{"formula": "copper-molybdenum metallic glass (71 at.% Cu and 29 at.% Mo)", "xc": "r2SCAN meta-GGA", "remark": "a learned potential made the glass", "E-modulus [GPa]": 90.386}
{"formula": "orthorhombic AuS2SeSnY", "sg": "Cmcm", "case": "197Au Mössbauer spectrum", "xc": "r2SCAN+rVV10", "gold quadrupole splitting Δ [mm/s]": -4.47, "principal component of the electric field gradient at the gold site [×10²¹ V/m²]": -42.1, "η_Q(Au)": 0.10}
{"formula": "Co(0001) on LiTaO3(11−20) (lithium niobate structure)", "xc": "r2SCAN+rVV10", "remark": "this method failed a lab check: a work of adhesion's change between two substrates", "ideal work of separation [J m⁻²]": 1.16, "work of adhesion (capped at twice the metal surface energy) [J m⁻²]": 1.16, "θ_c [degrees]": 123}
{"formula": "monoclinic Ir3Ni", "sg": "C2/m", "xc": "r2SCAN + SOC", "magnetocrystalline anisotropy coefficient [MJ/m³]": 1.41, "MAE [meV per magnetic atom]": 0.47, "magnetocrystalline anisotropy field μ₀H_A [T]": 16, "magnetic hardness parameter": 5.89, "theoretical (BH)_max [kJ/m³]": 10}
{"formula": "Sc2Rh5AlB2", "sg": "P4/mbm", "case": "electrons", "xc": "r2SCAN + SOC", "remark": "The undoped crystal's own electrons and holes change the coefficient by 10 μV/K or more up to 10²¹ per cm³ at 300 K, up to 10²¹ at 600 K and up to 10²¹ at 900 K, and the second set's often at heavier doping and lower temperature too. Those values, of which some even have their sign reversed, hang on the overlap, and on giving electrons and holes the same relaxation time. r2SCAN can close a real gap", "S (900 K, doping 1e+18 cm⁻³) [μV/K]": 32, "S (900 K, doping 1e+19 cm⁻³) [μV/K]": 32, "S (900 K, doping 1e+21 cm⁻³) [μV/K]": 18}
{"formula": "alpha-quartz GeO2", "sg": "P3121", "case": "F on O's site next to P on Ge's site", "xc": "HSE06 hybrid DFT", "remark": "F_O–P_Ge(0) has rearranged away from the named sites", "(0/2+) thermodynamic transition level above the valence band edge [eV]": 3.73, "(0/2+) thermodynamic transition level below the conduction band edge [eV]": 1.82}
{"formula": "rhombohedral CdIn4Sb4Se", "sg": "R3m", "case": "p-type carriers", "xc": "HSE06 + SOC", "maximum power factor per unit relaxation time (PF/τ) for Seebeck magnitudes ≥ 100 μV/K at 300 K [×10¹⁰ W/(m K² s)]": 2.0, "maximum power factor per unit relaxation time (PF/τ) for Seebeck magnitudes ≥ 100 μV/K at 600 K [×10¹⁰ W/(m K² s)]": 3.4, "maximum power factor per unit relaxation time (PF/τ) for Seebeck magnitudes ≥ 100 μV/K at 900 K [×10¹⁰ W/(m K² s)]": 13}
{"formula": "Na3NpI7", "sg": "Cm", "xc": "r2SCAN+rVV10", "energy above the hull (EAH) [meV/atom]": 75}